Computed values

* PtTiTe3 (No. 160): r2SCAN+rVV10 theoretical density 8.24 g/cc, atomisation energy per atom 4.22 eV per atom, density of states at the Fermi energy 0.563 per eV per atom
* Hf3In2Ga (Pmm2): DFT-r2SCAN E_f -0.33 eV per atom
* Ba3Sc4O9(10-10) (No. 163): DFT-r2SCAN γ_surf 1.15 J/m2
* Na3Os2Sb5 (No. 7), no spin: DFT-r2SCAN E_f -0.16 eV per atom
* AlRh3O6 (R3): DFT-r2SCAN theoretical density 7.11 g/cc, formation energy ΔEcp relative to the most competing phases 50 meV/atom, atomisation energy per atom 5.14 eV per atom
* AlTiN (No. 156): DFT-r2SCAN magnetic moment 0.00 μ_B/atom
* Hf2GeO6 (No. 14), no spin: DFT-r2SCAN E_f -3.11 eV per atom
* Rb2SrBeH6 (No. 36): DFT-r2SCAN volume 19.2 Å³ per atom
* Lu2VO5 (No. 62): PET-OMat, harmonic, on a structure that the potential relaxed and DFT didn't lowest zone-center optical phonon frequency (MLIP, imaginary shown as negative) 69 1/cm, MLIP highest zone-center phonon frequency without the non-analytical correction 882 1/cm, lowest phonon frequency at cell-doubling wavevectors from a machine-learning potential (negative if imaginary) 40 1/cm, most negative phonon frequency (MLIP, 0 if no imaginary modes) 0 1/cm, upper limit of the phonon spectrum predicted by an ML potential 882 1/cm, average phonon frequency from a machine-learning interatomic potential 341 1/cm
* KLiHgGe (No. 11): DFT-r2SCAN incompressibility 13 GPa
* Mo3BN5 (No. 55): DFT-r2SCAN (remark: the magnetic order is undecided) maximum atomic magnetic moment μ_max 0.17 μB, magnetization 0.05 T, spin polarization ratio at the Fermi energy (absolute value) 22 %, energetic preference for ferromagnetism over the lowest-lying alternative ordering 0.0 meV per magnetic atom
* Mo9Ge (No. 11): DFT-PBEsol volume 15.2 Å³ per atom
* kappa-aluminum oxide: DFT-r2SCAN theoretical density 3.77 g/cc, formation energy ΔEcp relative to the most competing phases 25 meV/atom, atomisation energy per atom 6.42 eV per atom; vs lab value: density = 3.72 g/cm³ (κ); Al2O3 (phase not stated): cohesive energy = 6.33 eV per atom (atomization enthalpy at 298 K, from measured heats, thermochemical cycle)
* MnCoB (No. 62): DFT-r2SCAN incompressibility 201 GPa
* chromium(II) selenide (No. 139): DFT-HSE06 computed lowest direct bandgap 2.48 eV, computed SOC-corrected band gap 1.06 eV, theoretical density 4.27 g/cc, formation energy ΔEcp relative to the most competing phases 150 meV/atom; vs lab value: CrSe (P63/mmc): density = 6.1 g/cm³
* Zr4C3 (No. 166): DFT-r2SCAN maximum atomic magnetic moment μ_max 0.07 μB, energetic preference for ferromagnetism over the lowest-lying alternative ordering -6.7 meV per magnetic atom